orthorhombic AgMg2InS4 [Pmn21, no. 31] by DFT (r2SCAN) -> bulk modulus 59 GPa
rhombohedral Ba2BiI [R-3m, no. 166] by r2SCAN+rVV10 (remark: without LO-TO splitting) -> highest zone-center phonon 105 cm⁻¹